Computed values

We ran BEEF-vdW on rev-vdW-DF2 geometries on an ordered monolayer of the thiol C6H6S (R-SH → RS* + H*, R = phenyl, H* on a surface anion) on uncovered (10$\bar{1}$0) surface of hexagonal wurtzite-type ZnO (2.39 molecules/nm², 2 per cell) (remark: not checked against measurements) and found that its reaction energy per molecule (from the uncoated surface and the gas, negative if favourable) is -1.90 eV.

When an ordered monolayer of the alcohol C18H38O (R-OH → RO* + ½ H2, R = octadecyl) on adsorbate-free RuAl(110) (3.19 molecules/nm², 2 per cell) is calculated with BEEF-vdW on rev-vdW-DF2 geometries (remark: not checked against measurements; r2SCAN+rVV10's magnetism here may be an artefact), the reaction energy per molecule (from the uncoated surface and the gas, negative if favourable) is -1.84 eV and the work function of the uncoated surface is 4.92 eV.

We ran rev-vdW-DF2 on an ordered monolayer of the phosphonic acid C8H19O3P (R-PO(OH)2 → RPO3H* + H*, R = octyl, H* on a surface anion) on adsorbate-free GaN(10$\bar{1}$0) (3.04 molecules/nm², 1 per cell) (remark: not checked against measurements; protons moved, so the layer isn't quite the equation's product) and found that its reaction energy per molecule (from the uncoated surface and the gas, negative if favourable) is -5.69 eV and its reaction energy per area (from the uncoated surface and the gas, negative if favourable) is -17.3 eV/nm².

We ran optB88-vdW on rev-vdW-DF2 geometries on an ordered monolayer of the amine C10H6F17N (R-NH2 → RNH2*, R = 1H,1H,2H,2H-perfluorodecyl) on bare WC(0001), ending in W (2.28 molecules per nm², 1 per cell) (remark: not checked against measurements) and found that its reaction energy per molecule (from the uncoated surface and the gas, negative if favourable) is -2.36 eV.

We ran rev-vdW-DF2 on an ordered monolayer of the amine C18H39N (R-NH2 → RNH2*, R = octadecyl) on clean ruthenium (0001) surface (4.54 molecules/nm², 2 per cell) (remark: not checked against measurements) and found that its reaction energy per molecule (from the uncoated surface and the gas, negative if favourable) is -2.46 eV, its reaction energy per area (from the uncoated surface and the gas, negative if favourable) is -11.2 eV/nm² and its work function of the uncoated surface is 5.37 eV.

We ran r2SCAN+rVV10 on rev-vdW-DF2 geometries on an ordered monolayer of the alcohol C10H5F17O (R-OH → RO* + ½ H2, R = 1H,1H,2H,2H-perfluorodecyl) on clean nickel (111) surface (2.4 molecules/nm², 1 per cell) (remark: not checked against measurements) and found that its reaction energy per molecule (from the uncoated surface and the gas, negative if favourable) is -1.75 eV and its work function of the uncoated surface is 5.01 eV.

When an ordered monolayer of the alcohol C12H26O (R-OH → RO* + H*, R = dodecyl, H* on a surface anion) on α-Al$_2$O$_3$ (surface orientation (1$\bar{1}$02), no adsorbates) (4.11 molecules/nm², 1 per cell) is calculated with r2SCAN+rVV10 on rev-vdW-DF2 geometries (remark: not checked against measurements), the reaction energy per molecule (from the uncoated surface and the gas, negative if favourable) is -2.92 eV.

When an ordered monolayer of the phosphonic acid C7H9O3P (R-PO(OH)2 → RPO3H* + H*, R = benzyl, H* on a surface anion) on bare TiO$_2$(110) in the rutile structure (5.23 molecules/nm², 2 per cell) is calculated with optB88-vdW on rev-vdW-DF2 geometries (remark: not checked against measurements; sensitive to the slab's thickness; not every molecule is bonded to the surface; protons moved, so the layer isn't quite the equation's product), the reaction energy per molecule (from the uncoated surface and the gas, negative if favourable) is -2.36 eV.

When an ordered monolayer of the thiol C12H26S (R-SH → RS* + ½ H2, R = dodecyl) on clean rhenium (0001) surface (4.36 molecules/nm², 2 per cell) is calculated with r2SCAN+rVV10 on rev-vdW-DF2 geometries (remark: not checked against measurements), the reaction energy per molecule (from the uncoated surface and the gas, negative if favourable) is -3.21 eV and the work function of the uncoated surface is 5.17 eV.

We ran optB88-vdW on rev-vdW-DF2 geometries on an ordered monolayer of the carboxylic acid C12H24O2 (R-COOH → RCOO* + ½ H2, R = undecyl) on clean iridium (111) surface (4.49 molecules/nm², 2 per cell) (remark: not checked against measurements; a thicker slab probably binds a little more strongly) and found that its reaction energy per molecule (from the uncoated surface and the gas, negative if favourable) is -2.11 eV.

We ran r2SCAN+rVV10 on rev-vdW-DF2 geometries on an ordered monolayer of the amine C6H7N (R-NH2 → RNH2*, R = phenyl) on clean platinum (111) surface (3.75 molecules/nm², 1 per cell) (remark: not checked against measurements) and found that its reaction energy per molecule (from the uncoated surface and the gas, negative if favourable) is -1.39 eV and its work function of the uncoated surface is 5.85 eV.

We ran BEEF-vdW on rev-vdW-DF2 geometries on an ordered monolayer of the thiol C7H8S (R-SH → RS* + ½ H2, R = benzyl) on clean aluminum (111) surface (4.84 molecules/nm², 2 per cell) (remark: not checked against measurements; a thicker slab binds a little more weakly) and found that its reaction energy per molecule (from the uncoated surface and the gas, negative if favourable) is -1.20 eV.

We ran optB88-vdW on rev-vdW-DF2 geometries on an ordered monolayer of the alkyne C14H26 (R-C≡CH → RCC* + ½ H2, R = dodecyl) on clean rhodium (111) surface (5.36 molecules/nm², 1 per cell) (remark: not checked against measurements) and found that its reaction energy per molecule (from the uncoated surface and the gas, negative if favourable) is -3.09 eV.

When an ordered monolayer of the amine C8H19N (R-NH2 → RNH2*, R = octyl) on clean titanium (0001) surface (5.39 molecules/nm², 2 per cell) is calculated with rev-vdW-DF2 (remark: not checked against measurements; r2SCAN+rVV10's magnetism here may be an artefact; without spin, though the layer may be magnetic), the reaction energy per molecule (from the uncoated surface and the gas, negative if favourable) is -1.53 eV and the reaction energy per area (from the uncoated surface and the gas, negative if favourable) is -8.2 eV/nm².

When an ordered monolayer of the carboxylic acid C13H10O2 (R-COOH → RCOO* + ½ H2, R = biphenyl-4-yl) on clean copper (100) surface (3.94 molecules/nm², 2 per cell) is calculated with optB88-vdW on rev-vdW-DF2 geometries (remark: not checked against measurements), the reaction energy per molecule (from the uncoated surface and the gas, negative if favourable) is -1.94 eV.

When an ordered monolayer of the phosphonic acid C11H23O3P (R-PO(OH)2 → RPO3H* + ½ H2, R = undec-10-enyl) on clean gold (111) surface (3.92 molecules/nm², 2 per cell) is calculated with r2SCAN+rVV10 on rev-vdW-DF2 geometries (remark: not checked against measurements; without the herringbone reconstruction), the reaction energy per molecule (from the uncoated surface and the gas, negative if favourable) is -1.35 eV and the work function of the uncoated surface is 5.30 eV.

We ran optB88-vdW on rev-vdW-DF2 geometries on an ordered monolayer of the thiol C7H8S (R-SH → RS* + ½ H2, R = benzyl) on clean molybdenum (110) surface (4.77 molecules/nm², 2 per cell) (remark: not checked against measurements) and found that its reaction energy per molecule (from the uncoated surface and the gas, negative if favourable) is -2.87 eV.

When an ordered monolayer of the carboxylic acid C8H8O2 (R-COOH → RCOO* + ½ H2, R = benzyl) on clean silver (111) surface (3.97 molecules/nm², 2 per cell) is calculated with BEEF-vdW on rev-vdW-DF2 geometries (remark: not checked against measurements), the reaction energy per molecule (from the uncoated surface and the gas, negative if favourable) is -0.24 eV and the work function of the uncoated surface is 4.64 eV.

We ran BEEF-vdW on rev-vdW-DF2 geometries on an ordered monolayer of the phosphonic acid C6H7O3P (R-PO(OH)2 → RPO3H* + H*, R = phenyl, H* on a surface anion) on adsorbate-free AlN(10$\bar{1}$0) (3.24 molecules/nm², 1 per cell) (remark: not checked against measurements; protons moved, so the layer isn't quite the equation's product) and found that its reaction energy per molecule (from the uncoated surface and the gas, negative if favourable) is -6.49 eV.

When an ordered monolayer of the phosphonic acid C4H11O3P (R-PO(OH)2 → RPO3H* + H*, R = butyl, H* on a surface anion) on bare RuO2(110) (2.55 molecules per nm², 1 per cell) is calculated with rev-vdW-DF2 (remark: not checked against measurements; r2SCAN+rVV10's magnetism here may be an artefact; without spin, though the layer may be magnetic), the reaction energy per molecule (from the uncoated surface and the gas, negative if favourable) is -3.84 eV and the reaction energy per area (from the uncoated surface and the gas, negative if favourable) is -9.8 eV/nm².

When an ordered monolayer of the carboxylic acid C8H8O2 (R-COOH → RCOO* + ½ H2, R = benzyl) on clean cobalt (0001) surface (4.76 molecules/nm², 2 per cell) is calculated with r2SCAN+rVV10 on rev-vdW-DF2 geometries (remark: not checked against measurements), the reaction energy per molecule (from the uncoated surface and the gas, negative if favourable) is -1.51 eV and the work function of the uncoated surface is 5.10 eV.

We ran rev-vdW-DF2 on an ordered monolayer of the phosphonic acid C8H19O3P (R-PO(OH)2 → RPO3* + H2, R = octyl) on bare Ta(110) (3.72 molecules per nm², 2 per cell) (remark: not checked against measurements) and found that its reaction energy per molecule (from the uncoated surface and the gas, negative if favourable) is -4.60 eV, its reaction energy per area (from the uncoated surface and the gas, negative if favourable) is -17.1 eV/nm² and its work function of the uncoated surface is 5.06 eV.

We ran r2SCAN+rVV10 on rev-vdW-DF2 geometries on an ordered monolayer of the thiol C8H18S (R-SH → RS* + ½ H2, R = octyl) on unpassivated tetragonal W$_2$N(001) slab with the β-Mo$_2$N structure (3.64 molecules/nm², 2 per cell) (remark: not checked against measurements; the uncoated surface has a lower, rebuilt form) and found that its reaction energy per molecule (from the uncoated surface and the gas, negative if favourable) is -2.97 eV.

We ran rev-vdW-DF2 on an ordered monolayer of the amine C8H19N (R-NH2 → RNH2*, R = octyl) on adsorbate-free MgO(100) (3.25 molecules/nm², 2 per cell) (remark: not checked against measurements) and found that its reaction energy per molecule (from the uncoated surface and the gas, negative if favourable) is -1.19 eV and its reaction energy per area (from the uncoated surface and the gas, negative if favourable) is -3.9 eV/nm².

We ran rev-vdW-DF2 on an ordered monolayer of the sulfonic acid C6H6O3S (R-SO3H → RSO3* + H*, R = phenyl, H* on a surface anion) on HfO$_2$(001) (monoclinic, clean surface) (2.53 molecules/nm², 2 per cell) (remark: not checked against measurements; the surface may rebuild to a lower form; includes a rearrangement of the surface) and found that its reaction energy per molecule (from the uncoated surface and the gas, negative if favourable) is -3.09 eV and its reaction energy per area (from the uncoated surface and the gas, negative if favourable) is -7.8 eV/nm².

We ran optB88-vdW on rev-vdW-DF2 geometries on an ordered monolayer of the phosphonic acid C10H6F17O3P (R-PO(OH)2 → RPO3H* + H*, R = 1H,1H,2H,2H-perfluorodecyl, H* on a surface anion) on bare SnO$_2$(110) in the rutile structure (1.86 molecules/nm², 2 per cell) (remark: not checked against measurements; sensitive to the slab's thickness; protons moved, so the layer isn't quite the equation's product) and found that its reaction energy per molecule (from the uncoated surface and the gas, negative if favourable) is -4.91 eV.

We ran r2SCAN+rVV10 on rev-vdW-DF2 geometries on an ordered monolayer of the carboxylic acid C8H8O2 (R-COOH → RCOO* + ½ H2, R = benzyl) on adsorbate-free TiN(100) (3.74 molecules/nm², 1 per cell) (remark: not checked against measurements) and found that its reaction energy per molecule (from the uncoated surface and the gas, negative if favourable) is -2.91 eV and its work function of the uncoated surface is 2.79 eV.

When an ordered monolayer of the sulfonic acid C18H38O3S (R-SO3H → RSO3* + H*, R = octadecyl, H* on a surface anion) on bare La$_2$O$_3$(0001) in its hexagonal polymorph (2.99 molecules/nm², 2 per cell) is calculated with rev-vdW-DF2 (remark: not checked against measurements; includes a rearrangement of the surface), the reaction energy per molecule (from the uncoated surface and the gas, negative if favourable) is -4.00 eV and the reaction energy per area (from the uncoated surface and the gas, negative if favourable) is -12.0 eV/nm².

When an ordered monolayer of the sulfonic acid C6H6O3S (R-SO3H → RSO3* + H*, R = phenyl, H* on a surface anion) on clean β-Ga$_2$O$_3$ (010) surface (4.37 molecules/nm², 3 per cell) is calculated with BEEF-vdW on rev-vdW-DF2 geometries (remark: not checked against measurements; the uncoated surface has a lower, rebuilt form), the reaction energy per molecule (from the uncoated surface and the gas, negative if favourable) is -2.15 eV.

When an ordered monolayer of the thiol C11H22S (R-SH → RS* + ½ H2, R = undec-10-enyl) on adsorbate-free NiAl(110) (4.33 molecules/nm², 1 per cell) is calculated with rev-vdW-DF2 (remark: not checked against measurements), the reaction energy per molecule (from the uncoated surface and the gas, negative if favourable) is -1.93 eV, the reaction energy per area (from the uncoated surface and the gas, negative if favourable) is -8.4 eV/nm² and the work function of the uncoated surface is 4.95 eV.

We ran optB88-vdW on rev-vdW-DF2 geometries on an ordered monolayer of the amine C8H19N (R-NH2 → RNH2*, R = octyl) on bare CoSi2(111), ending in a Si-Co-Si trilayer (4.1 molecules/nm², 2 per cell) (remark: not checked against measurements; not every molecule is bonded to the surface) and found that its reaction energy per molecule (from the uncoated surface and the gas, negative if favourable) is -1.56 eV.